Calculated properties

HISS + one-dimensional multiphonon theory with HSE06 coupling predicts that Zr on Hf's site next to a vacancy of O in monoclinic HfO2 (P21/c) (on the O site with 4 Hf neighbours at a mean 2.20 Å, net spin 0 μB at charge 0 and 1 μB at charge -1) (remark: such values missed their lab check badly, and real capture can be far faster) has a direct multiphonon capture cross-section at 300 K (electron capture at charge 0) of 1.4e-14 cm².